Relaxed structures from a DFT study of Ir on Al's site in Al4Sb3As (P-43m)

They can include metastable forms and reference structures, such as a clean host or a free molecule. Learned potentials proposed many of the starting structures, and made any amorphous part.

A periodic cell (Al47As12IrSb36, charge -2, atomic moments summing to 1.1 μB), relaxed in r2SCAN+rVV10:
96
Lattice="6.0351 12.0703 6.0351 6.0351 6.0351 -12.0703 -6.0351 12.0703 -6.0351" pbc="T T T"
Sb 0.009 15.126 -15.098
Al 1.493 16.721 -13.565
Sb 3.033 9.056 -12.07
As 0.001 12.082 -12.077
Sb 3.009 15.092 -12.089
As 0.004 18.112 -12.087
Sb 3.027 21.135 -12.093
Al 4.649 10.566 -10.583
Al 1.459 13.519 -10.62
Al 4.587 16.646 -10.632
Al -1.431 16.67 -10.629
Al 1.457 19.562 -10.65
Al 4.58 22.696 -10.628
Sb 3.034 6.044 -9.056
Sb 6.177 8.961 -9.141
Sb 0.002 9.064 -9.056
Sb 3.026 12.046 -9.064
Sb -0.012 15.074 -9.054
Sb 6.03 15.073 -9.058
Sb 3.02 18.108 -9.065
Sb 6.042 21.132 -9.055
Sb -3.019 12.08 -9.037
Sb 3.021 24.155 -9.049
Al 4.643 7.528 -7.535
Al 1.443 10.635 -7.469
Al 7.435 10.595 -7.507
Al 4.575 13.506 -7.483
Al 7.48 16.644 -7.49
Al 1.446 16.652 -7.503
Al 4.589 19.556 -7.49
Al 1.448 22.696 -7.487
Al 7.495 22.696 -7.473
Al 4.602 25.62 -7.495
Al -1.497 13.563 -7.429
Sb 3.018 9.039 -6.05
As 0.012 18.101 -6.058
Sb 3.017 3.03 -6.036
As -0.005 6.046 -6.036
Sb -3.025 9.09 -6.028
As -0.015 12.077 -6.033
As 6.015 12.064 -6.027
Sb 3.011 15.088 -6.036
Sb 9.031 15.067 -6.032
As 6.038 18.106 -6.038
Sb 3.025 21.132 -6.035
Sb -3.101 14.997 -5.895
Ir -4.7 13.361 -4.704
Al 1.453 7.483 -4.579
Al 4.569 10.617 -4.592
Al 1.424 13.528 -4.581
Al 7.461 13.507 -4.592
Al -1.468 16.631 -4.638
Al 4.585 16.661 -4.588
Al 10.617 16.667 -4.625
Al 1.445 19.543 -4.611
Al 7.495 19.559 -4.588
Al 4.584 22.716 -4.581
Al -1.492 10.685 -4.544
Sb -3.073 12.21 -3.076
Sb 0.002 3.021 -3.004
Sb -3.019 6.048 -3.02
Sb 3.009 6.01 -3.011
Sb -0.015 9.056 -3.029
Sb 6.037 9.052 -3.027
Sb 3.007 12.073 -3.017
Sb -0.02 15.1 -3.01
Sb 6.037 15.096 -3.013
Sb -3.012 18.069 -3.015
Sb 3.023 18.12 -3.015
Sb 0.006 21.102 -3.04
Al 4.589 7.471 -1.462
Al -1.453 13.483 -1.455
Al 1.444 16.661 -1.457
Al 7.491 16.68 -1.453
Al -1.464 19.55 -1.466
Al 1.412 22.703 -1.453
Al 1.491 4.53 -1.387
Al -1.435 7.477 -1.437
Al 1.441 10.61 -1.449
Al 4.582 13.521 -1.448
Al 4.578 19.584 -1.435
As 0.004 6.016 0.002
Sb 3.015 9.037 -0.007
As 0.007 12.059 0.005
As 6.035 12.072 0.002
Sb 3.018 15.097 0.004
As 0 18.114 -0.002
Al 4.583 10.61 1.444
Al 1.439 13.509 1.437
Al 1.446 19.576 1.444
Al 1.456 7.452 1.454
Al 7.485 13.524 1.458
Al 4.598 16.661 1.459
Sb 2.996 12.065 2.994
Al 4.571 13.496 4.569
As 5.949 12.019 5.95

A periodic cell (Al47As12IrSb36, charge -1, atomic moments summing to 0.6 μB), relaxed in r2SCAN+rVV10:
96
Lattice="6.0351 12.0703 6.0351 6.0351 6.0351 -12.0703 -6.0351 12.0703 -6.0351" pbc="T T T"
Sb 3.008 12.081 -15.084
Sb -0.004 15.127 -15.1
Sb 3.017 24.133 -15.065
Al 1.475 16.736 -13.584
Al 4.586 13.522 -13.51
Al 4.596 19.538 -13.507
Al 4.58 25.595 -13.52
Sb 3.01 9.06 -12.067
As -0.014 12.087 -12.071
As 6.02 12.069 -12.057
Sb 2.993 15.114 -12.091
As 0.002 18.11 -12.081
As 6.036 18.096 -12.057
Sb 3.023 21.134 -12.076
As 6.031 24.151 -12.061
Al 4.612 10.589 -10.598
Al 1.431 13.53 -10.612
Al 7.483 13.502 -10.61
Al -1.442 16.66 -10.618
Al 4.578 16.652 -10.621
Al 1.453 19.559 -10.635
Al 7.468 19.552 -10.627
Al 4.578 22.701 -10.616
Al 7.476 25.609 -10.618
Sb 6.178 9.004 -9.165
Sb 3.022 6.046 -9.059
Sb -0.006 9.065 -9.05
Sb 3.017 12.063 -9.058
Sb 6.016 15.072 -9.05
Sb 3.007 18.101 -9.051
Sb 9.019 18.097 -9.076
Sb -3.034 12.07 -9.034
Sb -0.044 15.067 -9.013
Sb -0.002 21.115 -9.049
Sb 6.032 21.13 -9.048
Sb 3.013 24.153 -9.043
Al 4.652 7.506 -7.551
Al 1.451 10.622 -7.473
Al 7.452 10.605 -7.494
Al 4.575 13.505 -7.471
Al 1.436 16.645 -7.482
Al 7.465 16.651 -7.488
Al 10.57 19.538 -7.5
Al 4.578 19.555 -7.483
Al 1.443 22.694 -7.477
Al 7.477 22.703 -7.471
Al 4.588 25.62 -7.49
Al -1.505 13.503 -7.403
Sb 3.042 9.03 -6.055
As 11.979 18.062 -6.123
Sb 3.008 3.031 -6.031
As -0.004 6.048 -6.029
Sb -3.031 9.084 -6.021
As 0.006 12.059 -6.019
As 6.02 12.06 -6.021
Sb 3.012 15.086 -6.026
Sb 9.019 15.069 -6.038
As -0.003 18.086 -6.034
As 6.028 18.108 -6.033
Sb 3.016 21.126 -6.027
Sb -3.09 14.993 -5.837
Ir -4.699 13.366 -4.699
Al 1.469 7.463 -4.572
Al 4.577 10.613 -4.582
Al -1.469 10.654 -4.555
Al 1.438 13.522 -4.571
Al 7.461 13.511 -4.581
Al -1.451 16.643 -4.56
Al 4.583 16.662 -4.581
Al 10.592 16.657 -4.62
Al 1.442 19.537 -4.596
Al 7.479 19.561 -4.586
Al 4.576 22.712 -4.577
Sb -3.025 12.227 -3.103
Sb 3.004 5.98 -2.969
Sb 0 9.05 -3.021
Sb 3.011 12.065 -3.008
Sb 0.013 15.096 -2.984
Sb 6.033 15.097 -3.007
Sb 3.026 18.122 -3.007
Sb -0.001 21.102 -3.039
Al 1.409 22.685 -1.452
Al 1.435 4.514 -1.356
Al 4.586 7.465 -1.443
Al 1.442 10.613 -1.438
Al 4.582 13.521 -1.442
Al 1.459 16.675 -1.434
Al 7.484 16.679 -1.448
Al 4.578 19.585 -1.429
Sb 3.015 9.039 0.001
As 6.032 12.073 0.008
Sb 3.019 15.095 0.014
Al 4.58 10.615 1.449
Al 7.478 13.526 1.463
Al 4.593 16.667 1.462
Sb 6.019 15.083 3.037

A periodic cell (Al47As12IrSb36, charge +1, atomic moments summing to 0.6 μB), relaxed in r2SCAN+rVV10:
96
Lattice="6.0351 12.0703 6.0351 6.0351 6.0351 -12.0703 -6.0351 12.0703 -6.0351" pbc="T T T"
Al 4.574 13.519 -13.529
Al 1.415 16.695 -13.547
Al 4.592 25.589 -13.508
As -0.006 12.072 -12.067
Sb 3.007 15.117 -12.093
As 6.035 24.136 -12.066
As -0.003 18.095 -12.048
Sb 3.025 21.122 -12.043
Al 4.625 10.582 -10.663
Al 1.449 13.51 -10.625
Al -1.461 16.638 -10.61
Al 4.582 16.661 -10.621
Al 1.45 19.547 -10.607
Al 7.472 19.558 -10.629
Al 4.595 22.703 -10.602
Al 7.479 25.585 -10.62
Sb 6.173 8.979 -9.118
Sb 3.057 12.041 -9.066
Sb 6.027 15.083 -9.059
Sb 9.028 18.085 -9.073
Sb 9.045 24.133 -9.054
Sb 6.029 27.162 -9.064
Sb -0.019 15.071 -9.019
Sb 3.015 18.098 -9.044
Sb 0.002 21.112 -9.043
Sb 6.033 21.117 -9.046
Sb 3.014 24.142 -9.045
Al 4.624 7.436 -7.511
Al 1.462 10.602 -7.496
Al 7.521 10.624 -7.468
Al 4.595 13.509 -7.484
Al 1.452 16.645 -7.473
Al 7.467 16.654 -7.484
Al 4.583 19.549 -7.476
Al 10.58 19.555 -7.516
Al 1.449 22.688 -7.477
Al 7.474 22.696 -7.479
Al 4.585 25.592 -7.481
Al -1.472 13.476 -7.444
Sb 3.053 9.032 -6.056
As 12.015 18.078 -6.075
As -0.003 6.034 -6.032
As 0.024 12.06 -6.039
As 6.033 12.051 -6.04
Sb 3.026 15.077 -6.034
Sb 9.029 15.07 -6.048
As 0.002 18.093 -6.034
As 6.029 18.1 -6.033
Sb 3.015 21.118 -6.032
Sb 9.039 21.112 -6.039
Sb -3.075 15.017 -5.888
Ir -4.672 13.419 -4.675
Al 1.447 7.472 -4.586
Al 4.596 10.607 -4.584
Al -1.471 10.657 -4.62
Al 1.464 13.511 -4.585
Al 7.478 13.504 -4.584
Al 10.586 16.632 -4.586
Al 4.59 16.652 -4.584
Al 1.452 19.546 -4.583
Al 7.471 19.547 -4.586
Al 4.584 22.689 -4.587
Al -1.423 16.664 -4.548
Sb -3.07 12.211 -3.075
Sb 3.005 6.005 -2.976
Sb -0.02 9.077 -3.024
Sb 3.027 12.062 -3.019
Sb 0.032 15.087 -3.008
Sb 6.035 15.08 -3.02
Sb -3.012 18.11 -3.015
Sb 3.023 18.106 -3.016
Sb 9.042 18.097 -3.022
Sb -0.016 21.109 -3.031
Sb 6.028 21.119 -3.018
Sb 3.009 24.135 -3.018
Al 1.45 10.624 -1.453
Al 1.443 22.674 -1.47
Al 1.412 4.545 -1.405
Al 4.588 7.474 -1.437
Al 4.591 13.514 -1.448
Al -1.423 13.552 -1.424
Al 1.467 16.668 -1.433
Al 7.474 16.651 -1.445
Al 4.584 19.556 -1.442
As -0.001 6.048 -0.001
Sb 3.013 9.048 -0.006
As -0.004 12.061 -0.005
As 6.034 12.064 -0.002
Sb 3.022 15.081 0.003
Sb 9.045 15.083 0
Sb 3.003 21.127 0.001
Al 4.584 10.619 1.438
Al 7.478 13.511 1.444
Al 4.587 16.658 1.449
Al 1.451 7.486 1.452
Sb 6.028 15.075 3.015

A periodic cell (Al23As6IrSb18, charge +1, net moment 1 μB), relaxed in HSE06:
48
Lattice="-6.0351 -6.0351 6.0351 -6.0351 6.0351 6.0351 -6.0351 0 -12.0703" pbc="T T T"
Sb -9.077 -0.035 -9.002
Al -7.462 1.422 -7.507
Al -10.616 4.581 -7.483
Al -10.663 -1.488 -7.409
Sb -9.028 3.024 -6.06
As -12.073 0.028 -6.021
As -6.04 0.012 -6.027
Sb -9.084 -3.079 -5.882
Ir -10.689 -4.681 -4.686
Al -13.477 -1.479 -4.617
Al -10.61 1.472 -4.577
Al -4.607 1.487 -4.577
Al -7.458 -1.428 -4.537
Sb -11.937 -3.102 -3.101
Sb -15.051 -0.037 -3.008
Sb -9.034 0.033 -3.012
Sb -3.042 0.017 -3.027
Sb -12.088 3.024 -2.991
Al -10.553 -1.458 -1.46
Al -10.654 4.648 -1.484
Al -4.58 -1.433 -1.435
Al -13.526 1.424 -1.415
Al -7.472 1.485 -1.44
Sb -9.032 -3.012 0.026
As -12.036 -0.008 -0.025
As -6.035 0.015 0.005
As -0.076 -0.018 -0.012
Sb -9.057 3.078 -0.038
Al -13.532 -1.399 1.405
Al -10.594 1.47 1.422
Al -7.495 4.611 1.45
Al -1.496 -1.478 1.488
Al -7.463 -1.437 1.467
Al -4.596 1.443 1.482
Sb -12.099 -2.959 3.015
Sb -6.025 -3.032 3.032
Sb -9.046 0.015 3.014
Sb -15.128 0.163 2.953
Sb -12.033 3.024 3.017
Sb -6.052 3.035 3.018
Al -7.532 -4.555 4.571
Al -10.619 -1.428 4.59
Al -13.479 1.5 4.612
Al -7.492 1.467 4.589
As -12.071 0.009 6.044
Sb -9.069 3.011 6.045
Sb -9.076 -3.014 6.052
Al -10.605 1.432 7.501

A periodic cell (Al23As6IrSb18, charge -1, net moment 1 μB), relaxed in HSE06:
48
Lattice="-6.0351 -6.0351 6.0351 -6.0351 6.0351 6.0351 -6.0351 0 -12.0703" pbc="T T T"
Sb -9.071 -0.029 -8.996
Al -7.487 1.497 -7.499
Al -10.588 -1.539 -7.383
As -12.057 -0.023 -6.006
As -6.071 0.014 -6.046
Sb -9.062 3.06 -6.029
Sb -9.074 -3.178 -5.88
Ir -10.7 -4.783 -4.697
Al -7.488 -1.483 -4.603
Al -10.609 1.467 -4.577
Al -4.619 1.474 -4.617
Al -13.448 -1.534 -4.536
Sb -11.93 -3.175 -3.073
Sb -3.063 0.004 -3.07
Sb -6.009 -3.004 -3.01
Sb -15.031 -0.031 -2.997
Sb -9.045 -0.016 -3.024
Sb -12.065 3.057 -3.025
Al -10.627 -1.497 -1.48
Al -7.489 1.466 -1.47
Al -10.616 4.708 -1.527
Al -4.565 -1.45 -1.445
Al -13.5 1.478 -1.428
As -0.127 0 -0.103
Sb -9.07 3.071 -0.059
Sb -9.031 -2.997 0.017
As -12.034 0.005 -0.022
As -6.035 0.006 -0.012
Al -1.465 -1.42 1.445
Al -13.56 -1.346 1.449
Al -10.604 1.475 1.429
Al -7.49 4.574 1.446
Al -7.462 -1.443 1.468
Al -4.586 1.423 1.468
Sb -12.1 -2.97 2.994
Sb -6.014 -3.022 3.035
Sb -9.044 0.016 3.022
Sb -15.077 0.242 2.986
Sb -6.033 3.007 3.018
Al -7.554 -4.573 4.528
Al -10.616 -1.452 4.595
Al -7.467 1.443 4.613
Al -13.456 1.479 4.642
Sb -9.055 -3.022 6.056
As -12.044 -0.006 6.072
Sb -9.053 3.004 6.06
Al -10.584 1.424 7.524
Al -10.651 -1.416 10.627

A periodic cell (Al23As6IrSb18, charge -2, net moment 2 μB), relaxed in HSE06:
48
Lattice="-6.0351 -6.0351 6.0351 -6.0351 6.0351 6.0351 -6.0351 0 -12.0703" pbc="T T T"
Sb -9.038 0.002 -9.04
Al -7.441 1.526 -7.539
Al -10.555 -1.48 -7.42
As -6.046 0.024 -6.064
As -12.057 -0.003 -6.021
Sb -9.04 3.042 -6.034
Sb -9.13 -3.097 -5.889
Ir -10.704 -4.76 -4.692
Al -7.5 -1.455 -4.639
Al -10.61 1.475 -4.579
Al -4.599 1.464 -4.626
Al -13.454 -1.486 -4.523
Sb -11.916 -3.106 -3.11
Sb -3.044 0.009 -3.059
Sb -6.055 -3.005 -3.012
Sb -15.051 -0.003 -2.984
Sb -9.047 -0.008 -3.02
Sb -12.067 3.04 -3.008
Al -10.664 -1.46 -1.473
Al -4.573 -1.464 -1.461
Al -7.488 1.458 -1.46
Al -10.584 4.654 -1.497
Al -13.547 1.521 -1.388
Sb -9.04 -2.994 -0.01
As -12.074 0.018 0.009
As -6.029 -0.004 -0.013
Sb -9.07 3.023 -0.011
Al -1.442 -1.439 1.432
Al -4.567 1.432 1.441
Al -7.471 -1.455 1.461
Al -13.564 -1.38 1.491
Al -10.631 1.46 1.461
Al -7.486 4.563 1.453
Sb -12.073 -3.003 3.005
Sb -6.012 -3.005 3.042
Sb -9.048 0.003 3.029
Sb -15.118 0.143 2.989
Sb -6.016 2.995 3.006
Al -7.502 -4.598 4.559
Al -10.614 -1.462 4.604
Al -13.509 1.423 4.606
Al -7.47 1.451 4.604
Al -4.605 4.6 4.599
Sb -9.026 -3.013 6.049
As -6.126 5.998 5.954
As -12.053 -0.009 6.071
Sb -9.067 2.996 6.056
Al -10.605 1.426 7.527

A periodic cell (Al23As6IrSb18, charge -3, net moment 1 μB), relaxed in HSE06:
48
Lattice="-6.0351 -6.0351 6.0351 -6.0351 6.0351 6.0351 -6.0351 0 -12.0703" pbc="T T T"
Sb -9.019 0.013 -9.051
Al -7.455 1.536 -7.507
Al -10.523 -1.48 -7.425
As -6.029 0.039 -6.057
As -12.049 6.008 -6.054
As -12.053 -0.016 -6.02
Sb -9.055 3.041 -6.013
Sb -9.101 -3.108 -5.913
Ir -10.775 -4.585 -4.676
Al -7.496 -1.455 -4.668
Al -10.62 1.48 -4.576
Al -4.577 1.467 -4.613
Al -13.482 4.618 -4.622
Al -13.465 -1.474 -4.496
Sb -11.976 -3.059 -3.02
Sb -6.072 -2.994 -3.002
Sb -15.068 0.02 -2.982
Sb -9.057 -0.026 -3.025
Sb -3.015 0.013 -3.035
Sb -12.062 3.047 -3.016
Al -4.565 -1.472 -1.46
Al -7.498 1.444 -1.466
Al -10.582 4.68 -1.519
Al -10.691 -1.429 -1.432
Al -13.536 1.54 -1.396
Sb -9.037 -2.993 -0.02
As -12.087 0.049 0.042
As -6.029 -0.011 -0.016
Sb -9.077 3.027 -0.022
Al -4.558 1.427 1.43
Al -7.473 -1.462 1.463
Al -13.588 -1.363 1.509
Al -10.639 1.485 1.475
Al -7.487 4.549 1.451
Sb -15.205 0.18 2.903
Sb -12.08 -3.007 3.004
Sb -9.054 0.004 3.029
Sb -6.013 2.979 2.997
Sb -6.014 -3.001 3.056
Al -7.438 -4.63 4.618
Al -10.613 -1.476 4.607
Al -13.556 1.388 4.557
Al -7.466 1.441 4.609
Al -4.605 4.593 4.595
Sb -9.007 -3.017 6.05
As -12.07 -0.016 6.053
Sb -9.062 2.99 6.065
Al -10.627 1.429 7.519

A periodic cell (Al23As6IrSb18, net moment 2 μB), relaxed in HSE06:
48
Lattice="-6.0351 -6.0351 6.0351 -6.0351 6.0351 6.0351 -6.0351 0 -12.0703" pbc="T T T"
Sb -9.06 -0.03 -9.007
Al -7.508 1.454 -7.459
Al -10.62 -1.51 -7.425
Sb -9.031 -3.133 -5.97
As -12.062 -0.015 -6.017
As -6.058 0.006 -6.024
Sb -9.066 3.041 -6.026
Ir -10.681 -4.618 -4.647
Al -13.481 -1.502 -4.574
Al -7.48 -1.472 -4.572
Al -10.613 1.455 -4.578
Al -4.605 1.468 -4.581
Sb -12.016 -3.113 -3.012
Sb -15.056 -0.027 -3.018
Sb -9.049 -0.009 -3.023
Sb -3.031 0.005 -3.032
Sb -12.065 3.04 -3.029
Al -10.598 -1.473 -1.453
Al -13.485 1.439 -1.47
Al -7.486 1.458 -1.464
Al -10.648 4.66 -1.493
Al -4.57 -1.446 -1.443
Sb -9.057 3.065 -0.052
Sb -9.038 -3.015 0.023
As -12.037 0.005 -0.021
As -6.033 0.007 -0.005
As -0.015 0.002 -0.021
Al -13.537 -1.389 1.419
Al -10.598 1.472 1.428
Al -7.49 4.588 1.445
Al -7.467 -1.442 1.464
Al -1.463 -1.438 1.455
Al -4.582 1.43 1.472
Sb -15.126 0.143 2.948
Sb -12.1 -2.976 3.007
Sb -6.026 -3.029 3.027
Sb -9.045 0.013 3.015
Sb -12.039 3.021 3.023
Sb -6.044 3.012 3.012
Al -7.506 -4.581 4.571
Al -10.614 -1.447 4.586
Al -7.477 1.445 4.598
Al -13.495 1.482 4.602
Sb -9.058 -3.027 6.042
As -12.068 0.001 6.037
Sb -9.051 3.012 6.046
Al -10.602 1.434 7.498
Al -10.626 -1.444 10.609

A periodic cell (Al23As6IrSb18, charge -1, net moment 3 μB), relaxed in HSE06:
48
Lattice="-6.0351 -6.0351 6.0351 -6.0351 6.0351 6.0351 -6.0351 0 -12.0703" pbc="T T T"
Sb -9.038 0.001 -9.052
Al -10.595 -1.452 -7.466
Al -7.463 1.475 -7.505
Al -10.624 4.588 -7.473
Sb -9.09 -3.052 -5.992
As -12.067 0.006 -6.033
As -6.034 0.007 -6.044
Sb -9.043 3.021 -6.036
Ir -10.65 -4.617 -4.622
Al -13.495 -1.454 -4.561
Al -7.496 -1.453 -4.606
Al -10.615 1.464 -4.581
Al -4.585 1.453 -4.594
Al -13.506 4.589 -4.591
Sb -12.014 -3.054 -3.061
Sb -6.044 -3.014 -3.015
Sb -15.081 -0.002 -3.005
Sb -9.05 0.001 -3.019
Sb -3.015 0.007 -3.025
Sb -12.069 3.023 -3.009
Al -10.634 -1.451 -1.46
Al -4.577 -1.458 -1.457
Al -7.484 1.45 -1.453
Al -10.607 4.607 -1.467
Al -13.534 1.473 -1.43
Sb -9.048 -3.013 -0.007
As -18.094 0.004 0.007
As -12.074 0.006 0.003
As -6.028 -0.003 -0.003
Sb -9.057 3.017 -0.003
Al -4.569 1.445 1.448
Al -7.48 -1.456 1.454
Al -13.538 -1.427 1.464
Al -10.626 1.453 1.455
Al -7.487 4.576 1.451
Sb -12.072 -3.014 3.015
Sb -6.029 -3.012 3.031
Sb -15.131 0.049 2.977
Sb -9.051 0.001 3.019
Sb -6.027 3.011 3.011
Al -7.472 -4.598 4.595
Al -10.615 -1.458 4.59
Al -13.532 1.431 4.575
Al -7.482 1.454 4.588
Sb -9.038 -3.013 6.038
As -12.069 -0.004 6.042
Sb -9.057 3.011 6.045
Al -10.62 1.442 7.502

A periodic cell (Al23As6IrSb18, charge +1, net moment 1 μB), relaxed in DD-RSH-CAM:
48
Lattice="-6.0351 -6.0351 6.0351 -6.0351 6.0351 6.0351 -6.0351 0 -12.0703" pbc="T T T"
Sb -9.076 -0.038 -9
Al -7.459 1.423 -7.509
Al -10.621 4.586 -7.478
Al -10.664 -1.49 -7.406
Sb -9.028 3.024 -6.063
As -12.073 0.027 -6.02
As -6.042 0.012 -6.028
Sb -9.086 -3.081 -5.877
Ir -10.68 -4.677 -4.681
Al -13.474 -1.481 -4.616
Al -10.611 1.472 -4.578
Al -4.61 1.487 -4.578
Al -7.459 -1.429 -4.538
Sb -11.931 -3.107 -3.107
Sb -15.051 -0.039 -3.007
Sb -9.034 0.033 -3.012
Sb -3.044 0.019 -3.028
Sb -12.091 3.024 -2.991
Al -10.555 -1.46 -1.462
Al -10.655 4.652 -1.487
Al -4.58 -1.432 -1.434
Al -13.528 1.424 -1.412
Al -7.471 1.484 -1.439
Sb -9.032 -3.013 0.026
As -12.036 -0.01 -0.027
As -6.035 0.015 0.004
As -0.071 -0.011 -0.004
Sb -9.057 3.08 -0.04
Al -13.534 -1.396 1.404
Al -10.595 1.469 1.419
Al -7.495 4.612 1.45
Al -1.493 -1.476 1.484
Al -7.461 -1.437 1.466
Al -4.596 1.441 1.482
Sb -12.101 -2.957 3.015
Sb -6.025 -3.033 3.033
Sb -9.046 0.015 3.013
Sb -15.131 0.167 2.95
Sb -12.033 3.023 3.017
Sb -6.051 3.035 3.018
Al -7.529 -4.56 4.574
Al -10.62 -1.427 4.591
Al -13.48 1.499 4.611
Al -7.491 1.467 4.59
As -12.073 0.009 6.043
Sb -9.07 3.01 6.046
Sb -9.075 -3.015 6.052
Al -10.606 1.429 7.501

A periodic cell (Al23As6IrSb18, charge -1, net moment 1 μB), relaxed in DD-RSH-CAM with forces of up to 0.11 eV/Å left:
48
Lattice="-6.0351 -6.0351 6.0351 -6.0351 6.0351 6.0351 -6.0351 0 -12.0703" pbc="T T T"
Sb -9.069 -0.03 -8.995
Al -7.486 1.501 -7.499
Al -10.586 -1.541 -7.379
As -12.057 -0.025 -6.005
As -6.075 0.014 -6.048
Sb -9.064 3.061 -6.029
Sb -9.076 -3.184 -5.875
Ir -10.691 -4.792 -4.691
Al -7.49 -1.484 -4.606
Al -10.61 1.466 -4.577
Al -4.623 1.474 -4.62
Al -13.444 -1.536 -4.533
Sb -11.924 -3.18 -3.076
Sb -3.067 0.004 -3.073
Sb -6.009 -3.003 -3.011
Sb -15.031 -0.032 -2.996
Sb -9.046 -0.018 -3.024
Sb -12.065 3.057 -3.026
Al -10.632 -1.497 -1.481
Al -7.489 1.465 -1.47
Al -10.618 4.712 -1.529
Al -4.565 -1.45 -1.444
Al -13.5 1.48 -1.427
As -0.126 0.006 -0.104
Sb -9.071 3.073 -0.063
Sb -9.033 -2.996 0.017
As -12.035 0.006 -0.023
As -6.035 0.007 -0.013
Al -1.464 -1.418 1.441
Al -13.561 -1.344 1.447
Al -10.604 1.476 1.427
Al -7.49 4.574 1.446
Al -7.461 -1.442 1.468
Al -4.585 1.421 1.467
Sb -12.101 -2.968 2.993
Sb -6.014 -3.021 3.036
Sb -9.043 0.017 3.022
Sb -15.072 0.247 2.989
Sb -6.032 3.006 3.017
Al -7.556 -4.575 4.526
Al -10.616 -1.451 4.595
Al -7.466 1.442 4.615
Al -13.453 1.481 4.646
Sb -9.054 -3.021 6.057
As -12.043 -0.006 6.072
Sb -9.054 3.004 6.061
Al -10.585 1.422 7.525
Al -10.655 -1.415 10.627

A periodic cell (Al23As6IrSb18, charge -2, net moment 2 μB), relaxed in DD-RSH-CAM:
48
Lattice="-6.0351 -6.0351 6.0351 -6.0351 6.0351 6.0351 -6.0351 0 -12.0703" pbc="T T T"
Sb -9.037 0.003 -9.039
Al -7.439 1.53 -7.539
Al -10.551 -1.479 -7.418
As -6.046 0.026 -6.067
As -12.057 -0.005 -6.021
Sb -9.04 3.042 -6.033
Sb -9.129 -3.095 -5.885
Ir -10.706 -4.766 -4.696
Al -7.499 -1.453 -4.643
Al -10.61 1.474 -4.58
Al -4.599 1.464 -4.628
Al -13.452 -1.486 -4.519
Sb -11.911 -3.105 -3.11
Sb -3.046 0.008 -3.061
Sb -6.057 -3.004 -3.011
Sb -15.049 -0.002 -2.982
Sb -9.048 -0.01 -3.02
Sb -12.066 3.04 -3.008
Al -10.668 -1.458 -1.471
Al -4.575 -1.463 -1.461
Al -7.488 1.457 -1.46
Al -10.582 4.655 -1.495
Al -13.546 1.525 -1.386
Sb -9.04 -2.992 -0.012
As -12.076 0.02 0.01
As -6.03 -0.004 -0.013
Sb -9.071 3.022 -0.011
Al -4.566 1.431 1.439
Al -7.471 -1.454 1.46
Al -13.563 -1.379 1.494
Al -10.633 1.46 1.462
Al -7.486 4.563 1.451
Sb -12.072 -3.004 3.004
Sb -6.012 -3.003 3.044
Sb -9.047 0.004 3.029
Sb -15.117 0.144 2.991
Sb -6.017 2.994 3.004
Al -7.504 -4.599 4.557
Al -10.614 -1.462 4.604
Al -13.507 1.42 4.608
Al -7.469 1.449 4.605
Al -4.607 4.598 4.596
As -6.131 5.992 5.949
Sb -9.025 -3.011 6.049
As -12.051 -0.009 6.072
Sb -9.069 2.994 6.055
Al -10.606 1.425 7.528
Al -7.479 4.594 7.465

A periodic cell (Al23As6IrSb18, charge -4), relaxed in DD-RSH-CAM with forces of up to 0.14 eV/Å left:
48
Lattice="-6.0351 -6.0351 6.0351 -6.0351 6.0351 6.0351 -6.0351 0 -12.0703" pbc="T T T"
Sb -8.993 0.042 -9.089
Al -10.513 -1.428 -7.456
Al -7.426 1.569 -7.547
Al -10.66 4.611 -7.442
As -6.036 0.051 -6.074
As -12.002 -5.993 -6.008
As -12.06 0 -6.023
Sb -9.051 3.041 -6.02
Sb -9.187 -3.075 -5.912
Al -7.52 -1.451 -4.699
Ir -10.703 -4.619 -4.627
Al -4.58 1.45 -4.619
Al -10.63 1.496 -4.575
Al -13.443 4.63 -4.643
Al -13.474 -1.443 -4.488
Sb -11.949 -3.051 -3.096
Sb -6.116 -3 -2.999
Sb -15.086 0.037 -2.962
Sb -9.071 -0.032 -3.027
Sb -3.016 0.011 -3.032
Sb -12.073 3.048 -2.994
Sb -6.04 3.001 -3.021
Al -4.58 -1.483 -1.469
Al -7.508 1.425 -1.457
Al -10.57 4.651 -1.482
Al -10.742 -1.419 -1.441
Al -13.583 1.57 -1.359
Sb -9.064 -2.99 -0.038
As -6.032 -0.02 -0.014
Sb -9.084 2.983 0.015
As -12.128 0.056 0.06
Al -4.556 1.439 1.416
Al -7.495 -1.466 1.457
Al -13.601 -1.378 1.54
Al -10.668 1.468 1.5
Al -7.494 4.533 1.462
Sb -15.21 0.133 2.949
Sb -9.068 -0.003 3.042
Sb -6.008 2.979 3.006
Sb -6.024 -2.98 3.062
Al -7.419 -4.635 4.635
Al -10.624 -1.484 4.619
Al -13.573 1.355 4.574
Al -7.476 1.451 4.614
Sb -9 -3.008 6.049
As -12.067 -0.028 6.08
Sb -9.073 2.995 6.073
Al -10.642 1.434 7.537
